r2SCAN+rVV10 gives a (011)-oriented surface of K2OsCOBr5 [Pnma] (terminated by O over KBr, from the bulk band edges) an electron affinity χ of 5.09 eV.
r2SCAN predicts that the (101) surface of Sr2MgPt4Sn3 [P-4m2] (ending in MgPt over PtSn) has a work function φ of 4.09 eV.